Crystal, Symmetry, Method, Result
Li2FeF5, C2/c, r2SCAN+U, largest atomic moment 4.06 μB; magnetisation 0.00 T; lead of parallel spins over the best other order -18 meV per magnetic atom
KHP2O6, P1, DD-r2SCANH, calculated band gap 10.50 eV